Simulation summary

(10-10)-oriented TaNiGa surface in P-62m, 21.7 Å slab | GGA-PBEsol | density of states within about 0.2 eV of the Fermi energy 0.643 states/eV per atom
(010)-oriented Ca₂Cu₂Ga surface in C2/c, 5.6 Å slab | SevenNet-0 (machine-learned potential) | surface formation energy 0.6 J/m2